Calculated properties

delafossite CuYO₂ (space group R3̄m)
functional: PBE+U
remark: doubtful
hole mass (harmonic mean over directions): 2.857 m_e

cubic BaF2 (space group Fm-3m), +1.5% uniaxial strain along [110]
functional: DFT-PBEsol
remark: doubtful
hole mass (harmonic mean over directions): 3.943 m_e

GaYScN₃ (space group P3m1)
functional: DFT-PBE
hole mass (harmonic mean over directions): 0.636 m_e

w-aluminum nitride, at 6 GPa
functional: DFT-PBEsol
hole mass (harmonic mean over directions): 0.666 m_e
shear modulus (Hill average): 119.5 GPa
Young's modulus (Hill average): 304.5 GPa
elastic constant C11: 404.2 GPa
elastic constant C12: 162.1 GPa
measured: AlN (P63mc) at ambient pressure: shear modulus = 130.8 GPa, C11 = 410 GPa, C12 = 149 GPa; AlN (hexagonal, P63mc) at ambient pressure: Young's modulus = 350 GPa (ceramic)

ordered Ge₀.₂₅Si₀.₇₅ (space group P3m1)
functional: PBEsol+SOC
remark: doubtful: the gap is so narrow that the bands may be inverted
hole mass (harmonic mean over directions): 0.204 m_e

ZnCaSrN₂ (space group Cmcm)
functional: DFT-PBEsol
remark: doubtful
hole mass (harmonic mean over directions): 0.788 m_e

Ba2PI (space group R-3m)
functional: GLLB-SC
hole mass (harmonic mean over directions): 1.549 m_e

Ca₄S₃O (space group Pm3̄m)
functional: DFT-PBEsol
hole mass (harmonic mean over directions): 0.681 m_e
shear modulus (Hill average): 46.64 GPa
Young's modulus (Hill average): 113.7 GPa
highest zone-centre vibration of the computed cell: 302.9 cm⁻¹
Poisson's ratio (Hill average): 0.219
longitudinal speed of sound in a polycrystal: 6.851 km/s